α-cristobalite SiO2(101) with a single-silanol density of 4.9 nm⁻², band of the antisymmetric Si-O stretch of O bonded to two Si (one mode per cell) at the reacting site before the step O-SiMe3* + ZrCl4 → O-ZrCl3* + SiMe3Cl (earlier: SiMe3(NMe2) binds at O-H and loses NMe2 as HNMe2), 1.6 nm² cell by rev-vdW-DF2 -> average interatomic distance in the bonds that stretch 1.640 Å